Simulation summary

EuAsO2Cl [P21/m] by r2SCAN+U -> Curie temperature 3.9 K, mean field temperature 6.6 K, Curie Weiss temperature 6.6 K, magnon bandwidth 0.78 meV, spin wave stiffness 1.3 meV Å², exchange stiffness 0.04 pJ/m
CrRh₆Zn₅ [Cmmm, #65] by DFT (r2SCAN) -> Curie temperature 65 K, mean field temperature 95 K, Curie Weiss temperature 95 K
Na₂Tl₂IrO₆ [C2/m, #12] by DFT (r2SCAN) -> Curie temperature 235 K, magnon bandwidth 368 meV
V₂FeRh [P4/mmm, #123] by DFT (r2SCAN) -> Curie temperature 723 K, Curie Weiss temperature -687 K, spin wave stiffness 2020 meV Å², exchange stiffness 13 pJ/m
EuSbO₂Cl [Cmcm, #63] by r2SCAN+U -> Curie temperature 1.6 K, mean field temperature 2.0 K, Curie Weiss temperature 2.0 K, magnon bandwidth 0.25 meV
Y₆RhSn₂ [P6̄2m, #189] by DFT (r2SCAN) -> Curie temperature 114 K, mean field temperature 227 K, magnon bandwidth 249 meV
HfTiMn [Imma] by DFT (r2SCAN) -> Curie temperature 472 K, mean field temperature 539 K, Curie Weiss temperature 539 K
CoCr₂SeS₃ [Imm2, #44] by DFT (r2SCAN) -> Curie temperature 188 K, mean field temperature 264 K, Curie Weiss temperature -141 K, magnon bandwidth 71 meV, spin wave stiffness 256 meV Å², exchange stiffness 2.4 pJ/m